Simulation summary

| compound | system | theory | remark | binding energy of the reactant on the surface before reaction (negative if bound) [eV] | ΔEr from isolated reactants to desorbed products [eV] | reaction energy from the separated reactants to the adsorbed products, before desorption [eV] | desorption energy of the volatile product [eV] |
|---|---|---|---|---|---|---|---|
| HfF4 surface with (100) orientation | ligand transfer F* + HI → I* + HF, which hands I to a top Hf atom (originally bonded to 6 F), 1.52 nm² cell | RPBE//r²SCAN+rVV10 | not checked against measurements | 0.23 | 0.60 | 0.61 | -0.01 |